First-principles data

Crystal, Symmetry, System, Theory, V/N [Å3/atom]
CdSnO3, R32, -, SevenNet-l3i5 (machine-learned potential), 14
CoNiTi2O6, "R3, #146", -, MACE-MPA-0 (machine-learned potential), 11
HfAu2, I4/mmm, -, r2SCAN meta-GGA, 18
NbMoRu2, "P4/mmm, #123", -0.75% equibiaxial strain in (100), PET-OMAD-S (machine-learned potential), 15